surface reaction NiCl2(ads) → NiCl(ads) + Cl(ads) on Ni/Si-terminated NiSi(111) with 2.6 Si adatoms per nm², cell cross-section 1.16 nm^2 by r²SCAN+rVV10//rev-vdW-DF2 (remark: the same calculation in rev-vdW-DF2 missed its lab check on clean surfaces' barriers; it may split as it lands) => activation barrier relative to the adsorbed reactant 0.24 eV
the reaction Rh(CH2CHCHCH2)(Cp)* → Rh(Cp)* + CH2CHCHCH2* on Rh(211) precovered with 1.7 (Cp) per nm², 1.78 nm² cell by RPBE//rev-vdW-DF2 (remark: the layer rearranges into a higher form than its reference, and a lower one may exist; the search may have missed a lower arrangement of the layer; the reactant is unbound in this method, so this means little) => activation barrier relative to the adsorbed reactant 0.41 eV
the reaction Ru(PhEt)(chd)* → Ru(chd)* + PhEt* on Ru(10-15) precovered with 1.2 PhEt per nm², 1.69 nm² cell, PhEt: ethylbenzene, chd: 1,3-cyclohexadiene by optB88-vdW//rev-vdW-DF2 (remark: the same calculation in rev-vdW-DF2 missed its lab check on clean surfaces' barriers; an adsorbate's ring lies on the surface, and has nearly left its metal; the saddle has no imaginary mode on a rigid slab) => activation barrier relative to the adsorbed reactant 0.44 eV
the reaction Ir(EtCp)(chd)* → Ir(EtCp)* + chd* on Ir(111) precovered with 3.7 NH per nm², 1.61 nm² cell, chd: 1,3-cyclohexadiene by RPBE//rev-vdW-DF2 (remark: the layer has a lower arrangement that the search missed; the search may have missed a lower arrangement of the layer; DFT didn't follow the whole path; the reactant is unbound in this method, so this means little) => activation barrier relative to the adsorbed reactant 1.76 eV
reaction Mo(PhEt)2* → Mo(PhEt)* + PhEt* on Mo(110) precovered with 4.6 H per nm², 1.75 nm² cell, PhEt: ethylbenzene by rev-vdW-DF2 (remark: this method missed its lab check on clean surfaces' barriers; the path may rise further; only an estimate, as no saddle converged) => activation barrier relative to the adsorbed reactant 1.27 eV
loss of CO from adsorbed Co(CH2CHCH2)(CO)3, giving Co(CH2CHCH2)(CO)2* and CO*, on Si-terminated CoSi2(111) already carrying 6.1 CH2CHCH2 per nm², cell cross-section 1.49 nm^2 by RPBE//rev-vdW-DF2 (remark: the surface itself rearranges; a lower path may have been missed; the reactant is unbound in this method, so this means little) => activation barrier relative to the adsorbed reactant 0.74 eV
reaction HfHCp(NH)Cl* → HfHCp(NH)* + Cl* on Hf/N-terminated HfN(100) by rev-vdW-DF2 (remark: this method missed its lab check) => activation barrier relative to the adsorbed reactant 0.23 eV